Computed values

| crystal | space group | case | theory | remark | result |
|---|---|---|---|---|---|
| amorphous InGaZnO4 of low density (5.53 g/cm³) | - | O atom (bonded to 1 In, 1 Ga and 1 Zn; 2.50 Å from the defect) at an O vacancy holding two H (charge +2; as one H on metal and a hydroxyl; the missing O was bonded to 1 In and 2 Ga; nearest metals Ga at 1.7 Å, In at 2.2 Å, Ga at 2.5 Å, Zn at 3.0 Å and Ga at 3.5 Å) | HSE06 on r2SCAN geometries | such values missed their lab check; a learned potential made the glass | C_Q (e²qQ/h) of ¹⁷O 5.82 MHz |
| β-Ga2O3 | C2/m | Li substitutional on Ga (Li_Ga), Wyckoff position 4i, 4-fold coordinated by O, average bond length 1.85 Å | r2SCAN meta-GGA | - | nearest-neighbour Li–O distance, charge state -1 1.85 Å; off-center displacement of Li (charge state -1) 0.09 Å; nearest-neighbour Li–O distance, charge state -2 1.86 Å; off-center displacement of Li (charge state -2) 0.01 Å |
| Ti–Hg pair (neutral atoms, isolated) | - | lowest-energy state found, zero impact parameter, as a function of c.m. collision energy | scalar-relativistic CCSD(T) | not checked against measurements | classical turning point at 1 eV 2.428 Å; classical turning point at 3 eV 2.082 Å; classical turning point at 10 eV 1.744 Å; classical turning point at 30 eV 1.441 Å; classical turning point at 100 eV 1.128 Å |
| amorphous HfO2 with 6.7 OH/nm² | - | reaction Hf(NMe2)4 → HfC8H24N4(H)* (in which the surface's O-H bond parts, with what it took from the surface in brackets; Hf(NMe2)4 = tetrakis(dimethylamido)hafnium) at a full inhibitor layer of hexamethyldisilazane (bound by SiMe3(NHSiMe3) + H* → SiC3H9* + SiC3H11N; 2.5 per nm²), less one molecule per cell,, 1.19 nm² surface unit cell, gas-phase pressure of 10 Pa | transition-state theory on r2SCAN+rVV10 | not checked against measurements; one patch of a glass that a learned potential made; with estimated vibrations | log10 A (s⁻¹), reaction from the adsorbed state, 250 °C 9.9; log10 of the forward rate constant from the adsorbed state (s⁻¹) at 250 °C 8.5 |
| B at the Σ3 (111)[1-10] symmetric tilt grain boundary (coherent twin) in fcc Rh | - | 1.33 solute atoms per nm² | RPBE | the same calculation in r2SCAN missed its lab check; the solute's site lies off the boundary plane | segregation energy at the most favorable segregation site, referenced to the lowest-energy bulk Rh site (negative means segregation is favorable) 0.00 eV |
| (110) surface of molybdenum with a 2×1 superstructure of oxygen in threefold hollows at half-monolayer coverage | - | Ti atom (in Cl2Ti; bonded to 2 Cl, and to 2 O and Mo of the surface) of reacted TiCl4 (split into Cl2Ti (on Mo and O) and 2 × Cl (on Mo)), surface coverage 0.89 nm⁻² | r2SCAN on r2SCAN+rVV10 geometries | other products may be lower | atoms-in-molecules (AIM) charge on Ti in the ground state 1.93 e; Bader charge of Ti with the core hole (hole charge included) 1.57 e; Bader electrons gained by the adsorbate upon core-hole creation (overestimates the charge transfer) 1.25 |
| amorphous oxide with a metal composition of In:Ga:Zn = 1:2:1 | - | Ga atom (bonded to 5 O; to 4 O without the defect; 2.59 Å from the defect) at interstitial H (charge -1; as a hydroxyl; nearest metals Ga at 2.3 Å, In at 2.4 Å, Ga at 2.6 Å, Zn at 2.6 Å and In at 2.6 Å) | r2SCAN meta-GGA | such values missed their lab check; a learned potential made the glass; metals trap two of the electrons, and in HSE06 such forms are almost never as stable as charge +1; includes a lasting rearrangement of the glass | C_Q (e²qQ/h) of ⁷¹Ga 11.6 MHz; EFG asymmetry parameter η 0.22 |
| clean Si0.5Ge0.5(100)-p(2×2) with buckled dimers | - | reacted MoO2Cl2 (split into ClMoO2 (on Ge and Si) and Cl (on Si)), surface coverage 0.82 nm⁻² | r2SCAN on r2SCAN+rVV10 geometries | one random arrangement of the alloy; other products may be lower | ΔE_vac relative to the adsorbate-free surface 0.18 eV |